Computed values

| compound | space group | theory | remark | energy of mixing from AgAuO2 and CuAuO2 in the P21/m structure [meV/atom] |
|---|---|---|---|---|
| CuAgAu₂O₄ | P2₁/m, #11 | DFT-LDA | doubtful: it includes the strain energy of another functional's geometry | 36.04 |